First-principles data

* monoclinic InGa$_4$As$_5$ in Cm, #8: DFT-PBE lattice constant a 7.149 Å, lattice constant b 4.131 Å, lattice constant c 17.08 Å
* cubic Li$_3$NbS$_4$ in P$\bar{4}$3m, #215: DFT-PBEsol bulk modulus 12 GPa
* trigonal TaMoS$_3$Te in P3m1, #156: r2SCAN+rVV10 (remark: doubtful) density of states within about 0.4 eV of the Fermi level 0.365 states/eV per atom
* alpha-Sn, substitutional P, sublattice concentration 1/32: DFT (LDA) (remark: doubtful) density of states within about 0.4 eV of the Fermi level 0.132 states/eV per atom